| formula | system | theory | remark | result |
|---|---|---|---|---|
| a-In–Ga–Zn–O with cation ratio In:Ga:Zn = 3:1:2 | nearest metal to an H on metal at an O vacancy holding one H (charge +1) | LAK ΔSCF on r²SCAN geometries | not checked against measurements; a learned potential made the glass; some sites include a lasting rearrangement of the glass | 1-standard-deviation spread of the Zn 2p XPS chemical shift over the 9 sites at which that atom is zinc 0.18 eV |
| amorphous ternary oxide containing indium and zinc in a mole ratio of 2 to 1 | metal with a share of the trapped electrons at interstitial H (charge -1; with two electrons trapped on metals) | r²SCAN ΔSCF | not checked against measurements; a learned potential made the glass; most sites may ionize in a larger cell; some sites aren't minima in HSE06; some sites include a lasting rearrangement of the glass; most sites are probably less stable than at charge +1 | 1-standard-deviation spread of the Zn 2p XPS chemical shift over the 6 sites at which that atom is zinc 0.24 eV |
| a-In–Ga–Zn–O with cation ratio In:Ga:Zn = 1:1:2 | metal with a share of the trapped electrons at an O vacancy holding one H (charge -1; with two electrons trapped on metals) | LAK ΔSCF on r²SCAN geometries | not checked against measurements; a learned potential made the glass; most sites may ionize in a larger cell; some sites include a lasting rearrangement of the glass; most sites are probably less stable than at charge +1 | 1-standard-deviation spread of the Zn 2p XPS chemical shift over the 14 sites at which that atom is zinc 0.28 eV |
| amorphous In-Ga-Zn oxide (In:Ga:Zn = 4:1:1) | metal atom (of those within 4 Å) whose 1s level changes most at interstitial H (charge +1) | HSE06 ΔSCF on r²SCAN geometries | not checked against measurements; a learned potential made the glass; some sites include a lasting rearrangement of the glass | 1-standard-deviation spread of the Zn 2p XPS chemical shift over the 4 sites at which that atom is zinc 0.42 eV |
| low-density a-InGaZnO4 model with ρ = 5.24 g·cm⁻³ | metal atom (of those within 4 Å) whose 1s level changes most at an O vacancy (charge +2) | HSE06 ΔSCF on r²SCAN geometries | not checked against measurements; a learned potential made the glass; some sites aren't minima in HSE06; most sites include a lasting rearrangement of the glass | 1-standard-deviation spread of the Zn 2p XPS chemical shift over the 21 sites at which that atom is zinc 0.54 eV |